Simulation summary

crystal & space group & method & result \\
\hline
trigonal SnTa$_2$MoSe$_3$S$_3$ & No. 156 & DFT (r2SCAN) & shear modulus 27 GPa; Young's modulus (Y) 68 GPa \\
rhombohedral KSr$_2$P & No. 166 & DFT (r2SCAN) & atomic volume 50 Å³/atom \\